Q: What does r²SCAN+rVV10//rev-vdW-DF2 give for the reaction [ScI3]2(g) → 2 ScI3(s) (remark: this method missed its lab check, putting depositions too far uphill)?
A: The reaction energy (electronic) is -3.03 eV, the Gibbs free energy change at 200 °C for gaseous reactants and products each at 1 bar is -1.89 eV, the Gibbs free energy change at 300 °C for gaseous reactants and products each at 1 bar is -1.67 eV and the Gibbs free energy change at 400 °C for gaseous reactants and products each at 1 bar is -1.45 eV.

Task: estimate the RPBE//rev-vdW-DF2 result for the reaction Ir(CH2CHCHCH2)Cp(g) + 5/8 CH3OH(g) → Ir(s) + 9/4 CH2CHCHCH2(g) + 5/8 CO(g) (remark: this method missed its lab check, putting depositions too far uphill).
Answer: reaction energy (electronic) 0.08 eV, Gibbs free energy change at 200 °C for gaseous reactants and products each at 1 bar -1.21 eV, Gibbs free energy change at 300 °C for gaseous reactants and products each at 1 bar -1.45 eV and Gibbs free energy change at 400 °C for gaseous reactants and products each at 1 bar -1.70 eV

Q: What does rev-vdW-DF2 give for the reaction 3 Ir(acac)(CO)2(g) + SiHCl3(g) + H2(g) → Ir3Si(s) + 3 CH3C(O)CHCCH2(g) + 3/2 CO2(g) + 9/2 CO(g) + 3 HCl(g) + 3/2 H2O(g) (acac: acetylacetonate) (remark: this method missed its lab check, putting depositions too far uphill)?
A: The reaction energy (electronic) is 8.75 eV, the Gibbs free energy change at 200 °C for gaseous reactants and products each at 1 bar is 1.75 eV, the Gibbs free energy change at 300 °C for gaseous reactants and products each at 1 bar is 0.43 eV and the Gibbs free energy change at 400 °C for gaseous reactants and products each at 1 bar is -0.88 eV.

Q: What does r²SCAN+rVV10//rev-vdW-DF2 give for the reaction 11/3 TiSi2(s) + Ti(C6H6)2(g) → 22/3 SiC(s) + 14/3 TiC(s) + 6 H2(g) (remark: this method missed its lab check, putting depositions too far uphill)?
A: The reaction energy (electronic) is -8.46 eV, the Gibbs free energy change at 200 °C for gaseous reactants and products each at 1 bar is -11.94 eV, the Gibbs free energy change at 300 °C for gaseous reactants and products each at 1 bar is -12.38 eV and the Gibbs free energy change at 400 °C for gaseous reactants and products each at 1 bar is -12.83 eV.

Q: What does optB88-vdW//rev-vdW-DF2 give for the reaction RuO4(g) + 8/3 NH3(g) → Ru(s) + 4/3 N2(g) + 4 H2O(g) (remark: this method missed its lab check, putting depositions too far uphill)?
A: The reaction energy (electronic) is -4.03 eV, the Gibbs free energy change at 200 °C for gaseous reactants and products each at 1 bar is -5.33 eV, the Gibbs free energy change at 300 °C for gaseous reactants and products each at 1 bar is -5.59 eV and the Gibbs free energy change at 400 °C for gaseous reactants and products each at 1 bar is -5.84 eV.

Q: What does RPBE//rev-vdW-DF2 give for the reaction Rh(acac)(CO)2(g) → Rh(s) + 13/4 C(s) + 2 CO2(g) + 7/4 CH4(g) (acac: acetylacetonate) (remark: this method missed its lab check, putting depositions too far uphill)?
A: The reaction energy (electronic) is -2.20 eV, the Gibbs free energy change at 200 °C for gaseous reactants and products each at 1 bar is -3.80 eV, the Gibbs free energy change at 300 °C for gaseous reactants and products each at 1 bar is -4.10 eV and the Gibbs free energy change at 400 °C for gaseous reactants and products each at 1 bar is -4.40 eV.

Q: What does rev-vdW-DF2 give for the reaction Ni(PF3)4(g) + 1/2 [AlCl3]2(g) + 3/2 H2(g) → NiAl(s) + 4 PF3(g) + 3 HCl(g) (remark: this method missed its lab check, putting depositions too far uphill)?
A: The reaction energy (electronic) is 4.23 eV, the Gibbs free energy change at 200 °C for gaseous reactants and products each at 1 bar is 0.99 eV, the Gibbs free energy change at 300 °C for gaseous reactants and products each at 1 bar is 0.37 eV and the Gibbs free energy change at 400 °C for gaseous reactants and products each at 1 bar is -0.23 eV.

Task: estimate the rev-vdW-DF2 result for the reaction Rh(acac)(CO)2(g) + 19/4 O2(g) → Rh(s) + 3 CO2(g) + 4 CO(g) + 7/2 H2O(g) (acac: acetylacetonate) (remark: this method missed its lab check, putting depositions too far uphill).
Answer: reaction energy (electronic) -15.81 eV, Gibbs free energy change at 200 °C for gaseous reactants and products each at 1 bar -19.23 eV, Gibbs free energy change at 300 °C for gaseous reactants and products each at 1 bar -19.90 eV and Gibbs free energy change at 400 °C for gaseous reactants and products each at 1 bar -20.57 eV